First-principles data

Calculations on Na4AlSi7ON11 in P31, #144 with r2SCAN meta-GGA yield a density ρ of 3.17 g/cc, an energy above the convex hull of competing phases of 18 meV/atom and an atomisation energy per atom of 5.35 eV per atom.
Calculations on a Si0.0625Ge0.90625Sn0.03125/Si heterostructure, (001) orientation, at the in-plane lattice constant of Si with HSE06 with spin–orbit coupling yield a CBO (Si − Si0.0625Ge0.90625Sn0.03125) of -0.342 eV, a VBO (Si0.0625Ge0.90625Sn0.03125 − Si) of 1.06 eV, a computed E_g(Si0.0625Ge0.90625Sn0.03125) of 0.403 eV and a computed E_g(Si) of 1.12 eV.
Calculations on ZrSi2(010) (Cmcm)/LiCl(100) (Fm-3m) with r²SCAN+rVV10 yield a minimum distance across the interface d_min of 2.68 Å and a dipole potential step across the interface of 0.927 eV.
With r2SCAN meta-GGA, we obtain for the (201) surface of ZrNi2Be3 in Cmmm (no spin) a vacuum work function of 4.51 eV.
Calculations on P63/mmc BN(0001) on C2/c ZrMo2O8(20-1) with r²SCAN+rVV10 with HSE06 band edges yield a VBO (BN − ZrMo2O8) of 2.33 eV and a CBO (BN − ZrMo2O8) of 3.51 eV.
Calculations on PdCoO2(01-12) (R-3m)/Ti2InN(10-10) (P63/mmc) with r²SCAN+rVV10 yield a separation work of 1.65 J/m², a minimum distance across the interface d_min of 1.97 Å and a work function of PdCoO2 minus that of Ti2InN of 1.01 eV.
With r²SCAN+rVV10, we obtain for GaAs(110) (F-43m)/LaRhO3(001) (Pnma) a separation work of 1.84 J/m², a minimum distance across the interface d_min of 1.95 Å and a dipole potential step across the interface of 0.655 eV.
Calculations on a (1 1 4) slab of CaErIr2 in P4/mmm, #123 with r2SCAN meta-GGA yield a surface energy σ of 1.48 J/m².
Calculations on InN(11-20) (P63mc)/AlAs(110) (F-43m) with r²SCAN+rVV10 with HSE06 band edges yield a VBO (InN − AlAs) of -0.902 eV and a CBO (InN − AlAs) of -2.20 eV.
With r²SCAN+rVV10, we obtain for Ta2Si(101) (I4/mcm)/HfO2(111) (P21/c) (remark: this method failed a lab check: work of separation) a separation work of 2.03 J/m².
Calculations on Fm-3m MgSe(100) on R-3m La2GeI2(0001), fit 2 with r²SCAN+rVV10 yield a separation work of 0.246 J/m², a minimum distance across the interface d_min of 3.50 Å and a dipole potential step across the interface of 0.177 eV.
With r2SCAN meta-GGA, we obtain for amorphous SiO2/HfO2 with an oxide layer of 75% Pb and 25% Nb (remark: a learned potential made the glass) a shift in threshold voltage of -0.661 V, an additional thickness of 3.16 Å and an energy per cation relative to the crystalline oxide of -0.407 eV.
Calculations on In(101) (I4/mmm)/AgAlO2(10-10) (P63/mmc) with r²SCAN+rVV10 (remark: this method failed a lab check: work of separation) yield a separation work of 0.876 J/m².
With r²SCAN+rVV10, we obtain for CaZrO3(100) (Pnma)/SiGe(110) (F-43m) a separation work of 1.98 J/m², a minimum distance across the interface d_min of 1.69 Å and a dipole potential step across the interface of -1.61 eV.
With r²SCAN+rVV10 with HSE06 band edges, we obtain for MgF2(110) (P42/mnm)/XeF2(101) (I4/mmm), coincidence cell 3 a VBO (MgF2 − XeF2) of -1.73 eV and a CBO (MgF2 − XeF2) of 4.02 eV.
With r²SCAN+rVV10 with HSE06 band edges, we obtain for MoSi2(001) (I4/mmm) on top of GaN(10-10) (P63mc) (remark: this method failed a lab check: a barrier's change between two metals on one substrate) an electron barrier height of 0.864 eV and a hole barrier height of 2.34 eV.
Calculations on β-Al0.25Ga1.75O3/β-Al0.75In0.25GaO3 on β-Al0.25Ga1.75O3(010) with a dielectric-dependent hybrid with spin–orbit coupling yield a CBO (β-Al0.75In0.25GaO3 − β-Al0.25Ga1.75O3) of 0.250 eV, a computed E_g(β-Al0.25Ga1.75O3) of 5.31 eV and a computed E_g(β-Al0.75In0.25GaO3) of 5.58 eV.
With r2SCAN meta-GGA, we obtain for Ti10Sn2N5 in I4/mmm, #139 a magnetic moment per atom of 0.00 Bohr magnetons per atom.
Calculations on MgCl2(0001) (P-3m1)/Na2S(111) (Fm-3m) with r²SCAN+rVV10 yield a separation work of 0.167 J/m², a minimum distance across the interface d_min of 2.97 Å and a dipole potential step across the interface of -0.177 eV.
With r2SCAN meta-GGA, we obtain for NH4NaLi2Lu3Be2F17 in R3, #146 a magnetic moment per atom of 0.00 Bohr magnetons per atom.
Calculations on Pd3B(010) (Pnma)/AgYTe2(100) (P-421m) with r²SCAN+rVV10 (remark: this method failed a lab check: work of separation) yield a separation work of 1.53 J/m².
With r²SCAN+rVV10 with HSE06 band edges, we obtain for CaZrO3(100) (Pnma)/SnO2(100) (P42/mnm), coincidence cell 2 a VBO (CaZrO3 − SnO2) of -0.0121 eV and a CBO (CaZrO3 − SnO2) of 2.77 eV.
With r²SCAN+rVV10, we obtain for GdAlO3(100) (Pnma)/GeO2(100) (P42/mnm) a separation work of 2.26 J/m², a minimum distance across the interface d_min of 1.82 Å and a dipole potential step across the interface of -1.52 eV.
Calculations on RuO2(110) (P42/mnm)/NiB(010) (Cmcm) with r²SCAN+rVV10 yield a separation work of 1.77 J/m², a minimum distance across the interface d_min of 1.41 Å and a work function of RuO2 minus that of NiB of 0.335 eV.